{"compound": "amorphous InGaZnO4", "system": "Zn atom (bonded to 4 O; 3.51 Å from the defect) at interstitial H (charge +1; as a hydroxyl; nearest metals Zn at 2.4 Å, In at 2.7 Å, In at 2.9 Å, Zn at 2.9 Å and In at 2.9 Å)", "method": "r²SCAN", "remark": "such values missed their lab check; a learned potential made the glass; includes a lasting rearrangement of the glass", "⁶⁷Zn quadrupole coupling C_Q (eQV_zz/h) [MHz]": 31.7, "EFG asymmetry parameter η": 0.34}